DFT results

When the reaction cyclo[CCHCHCHCH]* → CHCHCHCHC* on Al/Cu-terminated η2-CuAl(001) (axes b < c < a) is calculated with rev-vdW-DF2, the breaking C–C bond length in the transition state is 2.24 Å, the rigid-slab imaginary frequency at the first-order saddle point, given as a positive number is 351 cm-1, the q_ads(TS), net Bader charge is -2.25 e and the change in forward activation energy on including zero-point energy is -0.09 eV.